We ran r2SCAN+rVV10 on m-phase ZrO2 (P21/c) containing lutetium at 12.5% and tantalum at 12.5% of all cations (stress-free, Zr24Lu4Ta4O64 SQS supercell, one configuration) (remark: not checked against measurements) and found that its average high-frequency dielectric constant ε∞ is 4.90.
We ran rev-vdW-DF2//r2SCAN+rVV10 on the etch step *AlF2 + HF(g) → *AlF2-F + H (on 1 N) (HF splitting its H-F bond) on AlN(0001), with three F for every four top Al atoms (periodic slab with a lateral area of 1.00 nm²) (remark: not checked against measurements; other bonds change too; the polar slab has an unscreened field; the product isn't quite the equation's) and found that its activation energy of the reverse reaction is 0.70 eV.
When gaseous TiCl3(NEt2) (name: trichloro(diethylamido)titanium) is calculated with ωB97M-V//ωB97X-D3(BJ), the E(anion//anion) − E(anion//neutral) is -0.55 eV.
We ran r²SCAN on an O atom (bonded to 1 Ga and 2 Zn; 3.20 Å from the defect) at interstitial H (charge +1; as a hydroxyl; nearest metals Zn at 2.4 Å, Ga at 2.6 Å, Ga at 2.6 Å, Zn at 2.8 Å and Zn at 2.8 Å) in Ga-Zn-O in the amorphous phase (Ga:Zn at. ratio 5:1) (remark: not checked against measurements; a learned potential made the glass; without the cell's charged background, about 0.2 eV higher per unit of positive charge; with the core hole its sign may differ) and found that its initial-state ΔBE(O 1s) vs. the O mean in the defect-free film is -0.38 eV and its initial-state oxygen 1s core-electron binding energy minus that of the same atom without the defect is 0.23 eV.
We ran ωB97M-V/SMD//B3LYP-D4 on the reaction of H3O⁺(aq) with the SiO2 model cluster Si(OH)3-OSi(OH)3 that hydrolyzes the Si–O bond (4 additional explicit water molecules, 1 M etchant, associative mechanism) (remark: this method missed its lab check; probably too high, as the hydronium must stay beside the bond) and found that its activation free energy at 25 °C (largest rise from the reactants or any earlier minimum) is 80.9 kJ/mol, its log10 of the reaction rate per bond in 1/s from the Eyring equation at 25 °C with 1 M etchant is -1.4 and its log_10 of the per-bond second-order Eyring rate constant (M⁻¹ s⁻¹) at 25 °C in the dilute limit is -1.4.
When a Zn atom (bonded to 4 O; 3.68 Å from the defect) at interstitial H (charge -1; as H on metal; nearest metals Zn at 1.7 Å, In at 1.8 Å, Zn at 2.6 Å, Ga at 3.2 Å and Zn at 3.2 Å) in amorphous In-Ga-Zn-O (In:Ga:Zn = 1:1:4) is calculated with r²SCAN (remark: not checked against measurements; a learned potential made the glass; usually not the lowest form at this charge; without the cell's charged background, about 0.2 eV higher per unit of positive charge; with the core hole its sign may differ), the initial-state ΔBE(Zn 1s) vs. the Zn mean in the defect-free film is -0.41 eV and the initial-state zinc 1s core-electron binding energy minus that of the same atom without the defect is 0.11 eV.
We ran r²SCAN on an interstitial O2 molecule in amorphous In-Ga oxide (In:Ga = 1:1) (charge 0, as a triplet O2 molecule, with O bonded to no metal, and O bonded to In at 2.44 Å) (remark: a learned potential made the glass) and found that its bond distance R_O–O is 1.224 Å, its wavenumber of the highest harmonic normal mode of the defect in a frozen host is 1445 1/cm and its ⟨q_Bader⟩ of those O atoms is -0.09 e.
When the gas-phase dissociative electron attachment e⁻ + Ni(MeCp)F → NiF⁻ + MeCp is calculated with PBE0-D3(BJ)//ωB97X-D3(BJ) (remark: not checked against measurements; a ground state's spin is unsure), the thermodynamic threshold (T = 0 K) is 2.11 eV.
We ran r2SCAN+rVV10 on one CO2 molecule in low-density amorphous SiO2 (site of lowest insertion energy in one supercell, nearest atom of the unperturbed glass 2.85 Å from its center, tightest contact C–O 2.86 Å, thermal motion neglected) (remark: the glass is a bond-switching model) and found that its Bader charge q_mol of the molecule is -0.01 e, its maximum intramolecular bond length d_max is 1.169 Å, its maximum host-atom displacement is 0.03 Å and its distortion energy of the glass matrix is 0.00 eV.
We ran B2GP-PLYP-D3(BJ)//ωB97X-D3(BJ) on gaseous GaCl(NH3) (name: amminechlorogallium) (remark: not checked against measurements; the ion is at best metastable) and found that its anion vertical detachment energy (anion consists of loosely bound fragments) is 0.45 eV.
When H_i in HfSiO4 (hafnium(IV) silicate) in I4_1/amd (total magnetization (μB): 1 for q = 0, 0 for q = -1) is calculated with HISS (remark: one charge is never the lowest (negative U); one vibration describes it poorly; such values missed their lab check), the SHR in charge state 0, from the geometry of charge state -1 is 53, the effective phonon energy at charge 0, 0/-1 configuration coordinate is 39 meV, the SHR in charge state -1, from the geometry of charge state 0 is 55, the effective phonon energy at charge -1, 0/-1 configuration coordinate is 50 meV, the spectral width of the emission at T = 0 K (e⁻ capture, initial q = 0) is 0.86 eV and the emission linewidth at 0 K for hole capture by the -1 charge state is 0.69 eV.
When Pd_Ti in TiSi2 (titanium disilicide) in Fddd (a shortest, b intermediate, c longest) is calculated with r²SCAN, the relaxation volume V_rel calculated with a supercell of 192 lattice sites is -0.7 Å^3, the d_min(defect–Si) is 2.57 Å and the Q_Bader(Pd), defect atom is -0.63 e.